## Hf substituting for Si at the Si(001)/SiO$_{2}$ interface (abrupt model), 1.69·10¹⁴ at./cm²
HSE results
remark: an idealized interface; this method failed its lab check
segregation energy from bulk Si: -4.07 eV
electron potential energy step due to the dopant, SiO$_{2}$ side minus Si side: -0.38 eV

## substitutional Bi impurity (Ge or Si site) at the SiO$_{2}$/Si$_{0.5}$Ge$_{0.5}$(001) interface, 1.62·10¹⁴ at./cm²
HSE results
remark: an idealized interface; this method failed its lab check
interface segregation energy with respect to a bulk-like site in Si$_{0.5}$Ge$_{0.5}$: 0.00 eV

## Pt in place of Ti at the interface of C49-TiSi2(010) on Si(001), 1.69×10¹⁴ per cm²
r²SCAN results
remark: another sort of site lies lower; the contact is strongly strained; an idealized interface; this method failed its lab check
impurity segregation energy at the interface with respect to the C49-TiSi$_{2}$ bulk: -2.68 eV

## Fe_i at the SiO$_{2}$/Si(001) interface (rough interface model), 1.69·10¹⁴ at./cm²
HSE results
remark: a nearly equal site gives another shift; an idealized interface; this method failed its lab check
segregation energy from bulk Si: 0.13 eV
electron potential energy step due to the dopant, SiO$_{2}$ side minus Si side: -0.08 eV

## Bi in place of N at the interface of AlN on GaN(0001), 2.85×10¹⁴ per cm²
HSE results
interface segregation energy with respect to a bulk-like site in GaN: 0.01 eV
interface segregation energy with respect to a bulk-like site in AlN: -1.85 eV
energy change on moving the impurity from the interior of GaN to the interior of AlN: 1.85 eV

## interstitial Cl at the Si$_{0.75}$Ge$_{0.25}$/Si(110) interface, 1.19·10¹⁴ at./cm²
r²SCAN results
remark: the alloy is an ordered stand-in
segregation energy from bulk Si: -0.10 eV
interface segregation energy with respect to a bulk-like site in Si$_{0.75}$Ge$_{0.25}$: -0.02 eV
partition energy ΔE$_{part}$ (Si$_{0.75}$Ge$_{0.25}$ − Si): -0.08 eV

## nitrogen occupying the germanium site at the interface of GaAs grown on (001)-oriented germanium, 1.55·10¹⁴ at./cm²
HSE results
segregation energy from bulk Ge: -0.40 eV

## In$_{0.25}$Ga$_{0.75}$N on GaN(0001) with Cl incorporated interstitially at the interface, 2.85·10¹⁴ at./cm²
r²SCAN results
interface segregation energy with respect to a bulk-like site in GaN: -1.20 eV
interface segregation energy with respect to a bulk-like site in In$_{0.25}$Ga$_{0.75}$N: -0.28 eV
energy change on moving the impurity from the interior of GaN to the interior of In$_{0.25}$Ga$_{0.75}$N: -0.92 eV
change in the band discontinuities ΔE$_{v}$ and ΔE$_{c}$ (In$_{0.25}$Ga$_{0.75}$N minus GaN): 0.96 eV

## Sn in place of Si at the interface of CoSi2(111) on Si(111), type B, 1.95×10¹⁴ per cm²
HSE results
remark: the contact is strongly strained; an idealized interface; the same calculation in r2SCAN failed its lab check
segregation energy from bulk Si: -0.30 eV
interface segregation energy with respect to a bulk-like site in CoSi$_{2}$: -0.98 eV
partition energy ΔE$_{part}$ (CoSi$_{2}$ − Si): 0.68 eV

## Ga_Si at the graded SiO$_{2}$/Si(110) interface, 1.59·10¹⁴ at./cm²
HSE results
remark: an idealized interface; this method failed its lab check
segregation energy from bulk Si: -0.15 eV

## germanium substitutional impurity on the silicon site at the interface between Mo(110) and 4H-SiC(0001), 0.61·10¹⁴ at./cm²
r²SCAN results
remark: an idealized interface; this method failed its lab check on Si and Ge
E$_{seg}$ (bulk 4H-SiC → interface): -0.40 eV
Δφ$_{Bn}$, doped minus clean interface: 0.02 eV

## Ga replacing Ge or Si at the interface between Si$_{0.75}$Ge$_{0.25}$ and the Si(110) substrate, 1.19·10¹⁴ at./cm²
r²SCAN results
remark: the alloy is an ordered stand-in
segregation energy from bulk Si: -0.13 eV
interface segregation energy with respect to a bulk-like site in Si$_{0.75}$Ge$_{0.25}$: 0.01 eV
partition energy ΔE$_{part}$ (Si$_{0.75}$Ge$_{0.25}$ − Si): -0.14 eV

## scandium incorporated on aluminum, gallium or indium sites at the interface between In$_{0.5}$Al$_{0.5}$As and the In$_{0.5}$Ga$_{0.5}$As(001) substrate, 1.44·10¹⁴ at./cm²
HSE results
interface segregation energy with respect to a bulk-like site in In$_{0.5}$Ga$_{0.5}$As: -0.02 eV
interface segregation energy with respect to a bulk-like site in In$_{0.5}$Al$_{0.5}$As: -0.02 eV
energy change on moving the impurity from the interior of In$_{0.5}$Ga$_{0.5}$As to the interior of In$_{0.5}$Al$_{0.5}$As: 0.00 eV
change in the band discontinuities ΔE$_{v}$ and ΔE$_{c}$ (In$_{0.5}$Al$_{0.5}$As minus In$_{0.5}$Ga$_{0.5}$As): 0.02 eV

## La in place of Ti at the interface of TiSi(010) on Si(110), 1.59×10¹⁴ per cm²
HSE results
remark: the contact is strongly strained; a lone dopant may differ; an idealized interface; the same calculation in r2SCAN failed its lab check
interface segregation energy with respect to a bulk-like site in TiSi: -2.97 eV

## S-doped NiGe(010)/Ge(001) interface (S on Ge site), 1.55·10¹⁴ at./cm²
r²SCAN results
remark: the reference site may not be converged; an idealized interface; this method failed its lab check
segregation energy from bulk Ge: -1.86 eV
interface segregation energy with respect to a bulk-like site in NiGe: -0.69 eV
partition energy ΔE$_{part}$ (NiGe − Ge): -1.17 eV

## P-doped IrSi(001)/Si(111) interface (P on Si site), 1.3·10¹⁴ at./cm²
HSE results
remark: the contact is strongly strained; the reference site may not be converged; an idealized interface; the same calculation in r2SCAN failed its lab check
segregation energy from bulk Si: -0.86 eV
interface segregation energy with respect to a bulk-like site in IrSi: -0.65 eV
partition energy ΔE$_{part}$ (IrSi − Si): -0.21 eV

## Sb_Si at the graded SiO$_{2}$/Si(111) interface, 0.65·10¹⁴ at./cm²
r²SCAN results
remark: a nearly equal site gives another shift; an idealized interface; this method failed its lab check
segregation energy from bulk Si: 0.02 eV

## Sb-doped PtSi(110)/Si(111) interface (Sb on Si site), 1.3·10¹⁴ at./cm²
r²SCAN results
remark: an idealized interface; this method failed its lab check
segregation energy from bulk Si: -1.10 eV
interface segregation energy with respect to a bulk-like site in PtSi: -1.55 eV
partition energy ΔE$_{part}$ (PtSi − Si): 0.44 eV
Δφ$_{Bn}$, doped minus clean interface: -0.08 eV

## In_(Ge,Si) at the C49-TiSi$_{2}$(010)/Si$_{0.5}$Ge$_{0.5}$(001) interface, 0.81·10¹⁴ at./cm²
r²SCAN results
remark: a nearly equal site gives another shift; an idealized interface; this method failed its lab check
interface segregation energy with respect to a bulk-like site in Si$_{0.5}$Ge$_{0.5}$: -0.96 eV
impurity segregation energy at the interface with respect to the C49-TiSi$_{2}$ bulk: -1.34 eV

## O_i at the NiSi$_{2}$(111)/Si(111) interface, type A, 1.95·10¹⁴ at./cm²
r²SCAN results
remark: an idealized interface; this method failed its lab check
segregation energy from bulk Si: 0.07 eV
interface segregation energy with respect to a bulk-like site in NiSi$_{2}$: -1.45 eV
partition energy ΔE$_{part}$ (NiSi$_{2}$ − Si): 1.53 eV
Δφ$_{Bn}$, doped minus clean interface: 0.07 eV

## Pt in place of Ni at the interface of NiAl(001) on GaAs(001), 1.56×10¹⁴ per cm²
HSE results
remark: an idealized interface; the same calculation in r2SCAN failed its lab check on Si and Ge
interface segregation energy with respect to a bulk-like site in NiAl: -0.17 eV

## interfacial Mg occupying the Ga site at the Pt(001)/GaAs(001) contact, 1.56·10¹⁴ at./cm²
HSE results
remark: the reference site may not be converged; an idealized interface; the same calculation in r2SCAN failed its lab check on Si and Ge
interface segregation energy with respect to a bulk-like site in GaAs: -0.74 eV

## Al in place of Ga at the interface of Pd(001) on GaAs(001), 1.56×10¹⁴ per cm²
r²SCAN results
remark: an idealized interface; this method failed its lab check on Si and Ge
interface segregation energy with respect to a bulk-like site in GaAs: -0.16 eV
Δφ$_{Bn}$, doped minus clean interface: -0.01 eV

## N in place of Si at the interface of C49-TiSi2(021) on Si(110), 1.19×10¹⁴ per cm²
r²SCAN results
remark: another sort of site lies lower; the contact is strongly strained; the reference site may not be converged; a lone dopant may differ; an idealized interface; this method failed its lab check
segregation energy from bulk Si: -2.09 eV
impurity segregation energy at the interface with respect to the C49-TiSi$_{2}$ bulk: -1.94 eV
impurity energy difference between bulk C49-TiSi$_{2}$ and bulk Si, E(C49-TiSi$_{2}$) − E(Si): -0.15 eV

## Al$_{0.25}$Ga$_{0.75}$N on GaN(0001) with Cu incorporated interstitially at the interface, 2.85·10¹⁴ at./cm²
r²SCAN results
interface segregation energy with respect to a bulk-like site in GaN: -0.07 eV
interface segregation energy with respect to a bulk-like site in Al$_{0.25}$Ga$_{0.75}$N: -0.04 eV
energy change on moving the impurity from the interior of GaN to the interior of Al$_{0.25}$Ga$_{0.75}$N: -0.03 eV

## In in place of Ge or Si at the interface of Ge on Si0.25Ge0.75(001), 0.79×10¹⁴ per cm²
r²SCAN results
remark: the alloy is an ordered stand-in
interface segregation energy with respect to a bulk-like site in Si$_{0.25}$Ge$_{0.75}$: -0.10 eV
segregation energy from bulk Ge: 0.03 eV

## W in place of Ti at the interface of C49-TiSi2(010) on Si0.5Ge0.5(001), 0.81×10¹⁴ per cm²
r²SCAN results
remark: an idealized interface; this method failed its lab check
impurity segregation energy at the interface with respect to the C49-TiSi$_{2}$ bulk: -0.87 eV
Δφ$_{Bn}$, doped minus clean interface: -0.03 eV

## silicon incorporated on aluminum, gallium or indium sites at the interface between In$_{0.5}$Al$_{0.5}$As and the In$_{0.5}$Ga$_{0.5}$As(001) substrate, 0.72·10¹⁴ at./cm²
r²SCAN results
interface segregation energy with respect to a bulk-like site in In$_{0.5}$Ga$_{0.5}$As: 0.06 eV
interface segregation energy with respect to a bulk-like site in In$_{0.5}$Al$_{0.5}$As: -0.26 eV

## substitutional Cd impurity (Al or Ga site) at the Al$_{0.25}$Ga$_{0.75}$As/GaAs(001) interface, 1.56·10¹⁴ at./cm²
HSE results
interface segregation energy with respect to a bulk-like site in GaAs: 0.01 eV
interface segregation energy with respect to a bulk-like site in Al$_{0.25}$Ga$_{0.75}$As: -0.02 eV
energy change on moving the impurity from the interior of GaAs to the interior of Al$_{0.25}$Ga$_{0.75}$As: 0.03 eV

## NiSi$_{2}$(111) contact to Si(111) in the type-B epitaxial orientation, with carbon substituted for silicon at the interface, 1.95·10¹⁴ at./cm²
HSE results
remark: another sort of site lies lower; a lone dopant may differ; an idealized interface; the same calculation in r2SCAN failed its lab check
segregation energy from bulk Si: 0.00 eV
interface segregation energy with respect to a bulk-like site in NiSi$_{2}$: -2.19 eV
partition energy ΔE$_{part}$ (NiSi$_{2}$ − Si): 2.19 eV
Δφ$_{Bn}$, doped minus clean interface: 0.00 eV

## Al in place of Si at the interface of Sc3Si5(11-20) on Si(001), 0.56×10¹⁴ per cm²
r²SCAN results
remark: a nearly equal site gives another shift; the reference site may not be converged; an idealized interface; this method failed its lab check
segregation energy from bulk Si: -0.98 eV
interface segregation energy with respect to a bulk-like site in Sc$_{3}$Si$_{5}$: 0.10 eV

## Mo in place of Ni at the interface of NiSi2(111) on Si(111), type B, 0.49×10¹⁴ per cm²
r²SCAN results
remark: another sort of site lies lower; a nearly equal site gives another shift; an idealized interface; this method failed its lab check
interface segregation energy with respect to a bulk-like site in NiSi$_{2}$: 0.73 eV
Δφ$_{Bn}$, doped minus clean interface: -0.14 eV